According to DFT (PBEsol), the H adatom on the (111) surface of cubic Ir (space group Fm-3m) (unreconstructed, with the B step (close-packed, with a triangular microfacet), on the vicinal (332) surface with terraces 12.5 Å wide, one H per 8.1 Å of step, with H in the terrace's middle, in an hcp hollow, bonded to 3 Ir of the terrace) (remark: converged only to about 0.04 eV) has a work-function shift Δφ with respect to the clean surface of -0.05 eV.
At the DFT (PBEsol) level, silicon as a solute on the (111) face of cubic Al (space group Fm-3m) (unreconstructed, with the B step (close-packed, with a triangular microfacet), on the vicinal (332) surface with terraces 13.1 Å wide, one Si per 8.5 Å of step, with Si in place of a step-edge Al atom) (remark: converged only to about 0.04 eV) shows a work-function shift Δφ with respect to the clean surface of 0.05 eV.